With HSE06 on r²SCAN+rVV10 geometries, we obtain for α-PbO2-type TiO2 with 1 Ga and 1 Sb both substituting for Ti per 16 formula units (most favorable arrangement found, no external stress) (remark: the same calculation in r2SCAN+rVV10 missed its lab check; these methods wrongly put other TiO2 phases below rutile; the α-PbO2-type cell's phonons weren't tested) an energy relative to the rutile phase of 4.5 meV per formula unit.
With DD-PBE0 on HSE06 geometries, we obtain for Si on Ge's site next to interstitial H in diamond-cubic Ge (space group Fd-3m) (at the measured lattice, charge 0, spin 1/2, about C3v symmetry, nucleus: Ge with 4 Ge at 2.43 to 2.45 Å, 3.71 Å from the atom with the most spin, mean of 3 alike) (remark: this charge is never the stable one; probably depends on the cell's size) a net spin on the atom (in its Voronoi cell) of 0.011 electrons.
With r²SCAN+rVV10 on rescaled rev-vdW-DF2 geometries, we obtain for near-surface P out-diffusion in C54-TiSi2(111) (Si-terminated) (axes a < b < c, 1.5 P atoms/nm², from its most stable site 2.15 to 4.3 Å deep to that up to 2.15 Å deep) (remark: not checked against measurements; the clean surface is partly reconstructed; metastable, as a structure with a displaced host atom lies over 1 eV lower; the saddle leads to a state with a displaced host atom; not the effective barrier, as the route passes a lower minimum that would trap the atom) an energy of the saddle point relative to the starting site (without zero-point energy) of 0.03 eV.
With optB88-vdW//rev-vdW-DF2, we obtain for the reaction 1/3 AlH3(N(CH3)3)(g) + 1/4 [CuCl]4(g) → Cu(s) + 1/3 AlCl3(g) + 1/3 N(CH3)3(g) + 1/2 H2(g) (remark: this method missed its lab check, putting depositions too far uphill) an electronic reaction energy of -1.09 eV, a reaction free energy with each gas at 1 bar (200 °C) of -1.39 eV, a reaction free energy with each gas at 1 bar (300 °C) of -1.45 eV and a reaction free energy with each gas at 1 bar (400 °C) of -1.51 eV.
Calculations on a Zn atom (bonded to 3 O at 1.97 to 2.16 Å and 1 Zn at 2.81 Å; 1.8 Å from the defect's centre; 2.9 Å into the amorphous InGaZn4O7 from the interface) at an O vacancy (charge 0; 2.2 Å into the amorphous InGaZn4O7 from the interface) in a stack of non-crystalline Al2O3 layer over a non-crystalline InGaZn4O7 underlayer with HSE (remark: one small model of the interface) yield an intrinsic-atomic-orbital (IAO) charge of Zn (ground state) of 1.19 e.
Calculations on Be-Sn co-doped wurtzite GaN with 8.33% Be and 8.33% Sn on the cation sites (stress-free, one Ga40Be4Sn4N48 SQS, most favourable unconstrained ferroelectric reversal path identified in a cell of 48 f.u.) with r²SCAN+rVV10 yield a volume per cation site (at the transition state) of 23.12 Å³, a c/a ratio (at the transition state) of 1.641 and a calculated band gap (at the transition state) of 1.81 eV.
With r²SCAN+rVV10, we obtain for a gain peak (mostly the C-O stretch of O bonded to C and Hf) in the infrared difference spectrum (after less before, reacting groups only, field normal to the surface, 20 cm-1 line width) of the step O-H* + Hf(OiPr)4 → O-Hf(OiPr)3* + iPrOH on α-cristobalite SiO2(101) with 4.9 single silanols per nm² (1.6 nm² cell) (remark: not checked against measurements; the product may have lower forms) an infrared intensity gained (per cell, as that of one line of the same height) of 13 km/mol.
Calculations on the O_Ni–O_Ni pair (both O atoms off-center) in NiSi (space group Pnma) (MnP structure type, 96-site cell, separated by 2.31 Å (2.65 Å between the unrelaxed lattice sites), 1 common host neighbour(s), both O with 3 Si neighbours) with RPBE on rescaled r²SCAN geometries (remark: not checked against measurements; may include binding to the vacancy beside O) yield a binding energy (positive if they attract) of 1.348 eV.
With PBEsol on HSE06 geometries, we obtain for substitutional Be on the Al site adjacent to substitutional Ge on the Al site in AlN (charge -1, spin 1/2, about Cs symmetry, nucleus: Al with 4 N at 1.89 to 1.91 Å, 2.94 Å from the atom with the most spin, mean of 2 alike, the higher in isotropic coupling's size of 2 such) (remark: this charge is never the stable one; the isotropic part lacks core polarization) an isotropic ²⁷Al hyperfine coupling a of -5.11 MHz and an axial ²⁷Al hyperfine coupling b (A∥ = a + 2b) of 1.46 MHz.
Calculations on an interstitial Cr atom in ordered Hf0.5Zr0.5O2 (space group P2_1) (ordered alloy) with HSE yield a distance from the Cr atom to its nearest neighbour, O (charge -2) of 2.00 Å.
Calculations on TS2, oxidation of In-As by H2O2 in water, cluster In(OH)2(H2O)-AsH2 (model of InAs) (no further explicit waters, etchant at 1 mol/L, multistep oxidation; at this point: 2 H transfers) with B3LYP-D4/C-PCM yield a In-As distance (bond to the leaving group) of 2.640 Å and a magnitude of the imaginary frequency of 1147 cm-1.
Calculations on the deposition reaction W(C6H6)2 + 2 SiCl4 + 4 H2 → WSi2 + 2 C6H6 + 8 HCl (solid WSi2, all other species gaseous) with CCSD(T) with measured sublimation enthalpies and rev-vdW-DF2's formation energy of the solid yield a reaction enthalpy at 298 K of 2.51 eV.
With rev-vdW-DF2, we obtain for CH3OH on F/Ir(211) at an F precoverage of 12.8 atoms/nm² (periodic surface cell of 1.09 square nanometres) (remark: this method missed its lab check on clean surfaces) an adsorption energy (negative if bound) of -1.66 eV and a change in adsorption energy from the clean surface (positive if weaker) of -0.74 eV.
With PBEsol ΔSCF on r²SCAN geometries, we obtain for substitutional Hf on the Si site adjacent to a vacancy on the N sublattice in beta-N4Si3 (charge -1, on the N site with 3 Si at 1.73 Å, atom: N with 2 Si at 1.68 to 1.69 Å and 1 Hf at 2.05 Å, 2.1 Å from the defect) (remark: such values missed their lab check) a core-level N 1s binding-energy shift (relative to the same site in the perfect crystal) of -1.41 eV and a core-level N 1s binding-energy shift (relative to the mean over N's sites in the perfect crystal) of -1.32 eV.
Calculations on the band of the Ga-O stretch of OH bonded to Ga (one mode per cell) at the reacting site before the step O-Si(SiCl3)Cl2* + H2O → O-Si(SiCl3)Cl(OH)* + HCl (earlier: Si2Cl6 binds at O-H and loses Cl as HCl; SiCl3 = trichlorosilyl) on amorphous InGaZnO4 with 6.9 OH per nm² (1.2 nm² cell) with r²SCAN+rVV10 (remark: one small patch, and a learned potential made the glass) yield a mean length of the stretching bonds of 1.825 Å and a Cartesian force constant between the bond's two atoms (along the bond) of 16.1 eV/Å².
With HSE06 on r²SCAN geometries, we obtain for an H atom (neighbours Zn at 1.72 Å (which has 4 O), In at 1.93 Å (3 O); nearest O at 2.43 and 2.47 Å) at an O vacancy holding one H (charge 0; as H on metal; the missing O was bonded to 2 In, 1 Ga and 1 Zn; nearest metals In at 2.0 Å, Zn at 2.2 Å, Ga at 2.4 Å, In at 2.9 Å and Ga at 3.5 Å) in a-In–Ga–Zn–O with cation ratio In:Ga:Zn = 2:3:1 (remark: a learned potential made the glass; it may ionize in a larger cell; this form is never the stable one in HSE06) a net s spin on the atom (in its PAW sphere) of 0.026 electrons.